orthorhombic Si5C7 (Amm2), at 1 GPa; rev-vdW-DF2; volume: 12.8 A^3/atom
cubic antiperovskite Ca3NP; LDA; electron band mass: 0.26 m_0
cubic MoRe (Pm-3m), at 16 GPa; PBE; volume: 14.7 A^3/atom
SiGe (Pmma); GW (G0W0@PBE); calculated band gap E_g: 0.79 eV [lab value: Si0.5Ge0.5 (alloy, amorphous): optical gap = 1.43 eV (film, hydrogenated a-Si,Ge:H, about 50 at.% Ge, magnetron sputtered, Tauc plot)]
Cs2AgBiF6 (Fm-3m); LDA; volume: 18.9 A^3/atom
tetragonal Ba2Sc2MnO6 (I4/mmm); PBEsol; volume: 14.6 A^3/atom
tetragonal Zn2SSe (P-4m2); PBEsol; C33: 97.63 GPa; C44: 43.21 GPa; ν_VRH: 0.309; isotropic aggregate V_P: 4.853 km s⁻¹; transverse elastic wave velocity in the polycrystal: 2.552 km s⁻¹; Debye temperature from elastic wave velocities: 309.2 K
monoclinic TaNbO5 (Pm), ε_[100] = +1%, uniaxial; PET-MAD-S 1.6 (machine-learned potential); total energy per atom referenced to zero strain: 0.752 meV per atom; longitudinal stress in uniaxial tension (+) or compression (−): 1.722 GPa